Computed values

Task: estimate the r2SCAN on HSE06 geometries result for the Sb_La defect in A-La2O3 (charge -1, spin 1/2, about Cs symmetry, nucleus: O with 3 La at 2.28 to 2.33 Å, 3.02 Å from the atom with the most spin) (remark: this charge is never the stable one; in a test radical the isotropic part was over 25% off the all-electron value).
Answer: Fermi contact hyperfine coupling a_iso of ¹⁷O -16.7 MHz and ¹⁷O dipolar hyperfine coupling T (A∥ = a_iso + 2T) -2.77 MHz

Task: estimate the HSE06 on r2SCAN+rVV10 geometries result for the polar Pca2₁ phase of Hf0.5Zr0.5O2 with 3.12 cat.% Ba and compensating vacancies on 1.56% of O sites ((001) film biaxially strained by -1%, one Zr16Hf15BaO63 SQS, P reversal in 32 f.u., lowest path found, path unconstrained) (remark: not checked against measurements).
Answer: polarization reversal barrier 35.0 meV per formula unit